LiBiHf2O6 in Fm-3m was studied in r2SCAN, where its ρ_calc equals 8.270 g cm⁻³, its average distance from each atom to its closest neighbor equals 2.201 Å, its cell parameter a equals 8.129 Å and its mean bond length between the Li site and its 12 nearest neighbours equals 2.874 Å.